Calculated properties

Crystal	Symmetry	System	Functional	Remark	Result
trigonal ZrPtS₃Se	#156	Cl dopant on a S site (Cl_S) (site 3 of 3), 1-in-12 replacement	r²SCANh	doubtful	cell spin magnetic moment 0.500 μB; maximum atom-resolved spin moment 0.083 μB
beta′-MoO₃	-	Ir dopant on a Mo site (Ir_Mo) (site 1 of 2), 1-in-8 replacement	r2SCAN meta-GGA	-	cell spin magnetic moment 3 μB